- zinc-blende GaP in F-43m, Ga on P's site, charge +1, spin 3/2, about Td symmetry, nucleus: P with 4 Ga at 2.36 Å, 6.68 Å from the atom with the most spin, mean of 12 alike: PBEsol on HSE06 geometries (remark: the ground state is unsure; the isotropic part lacks core polarization; in a test radical the isotropic part was over 25% off the all-electron value) isotropic ³¹P hyperfine coupling a -0.19 MHz, axial ³¹P hyperfine coupling b (A∥ = a + 2b) 0.59 MHz
- ZB InP, P-site O neighboring P-site O, charge +1, spin 1/2, about Cs symmetry, nucleus: P with 4 In at 2.55 to 2.58 Å, 6.14 Å from the atom with the most spin: PBEsol on HSE06 geometries (remark: this charge is never the stable one; the isotropic part lacks core polarization; in a test radical the isotropic part was over 25% off the all-electron value) isotropic ³¹P hyperfine coupling a 6.21 MHz, axial ³¹P hyperfine coupling b (A∥ = a + 2b) 4.11 MHz